Simulation summary

* clean Si(001)-2×1, with one Ge atom just under the site, reaction PH3(g) → PH2* + H* (dissociative adsorption) at the two atoms of one dimer (bare Si and bare Si), 2.36 nm² cell: transition-state theory on HSE06-D3(BJ)//r²SCAN+rVV10 (remark: r2SCAN+rVV10 missed its lab check on barriers) log10 of the rate constant of crossing the barrier in s⁻¹ (from the adsorbed state, 400 °C) 7.2, log10 of the rate constant of crossing the barrier in s⁻¹ (from the adsorbed state, 600 °C) 8.4, log10 of the rate constant of crossing the barrier in s⁻¹ (from the adsorbed state, 800 °C) 9.2, log10 of the rate constant of crossing the barrier in s⁻¹ (from the adsorbed state, 1000 °C) 9.7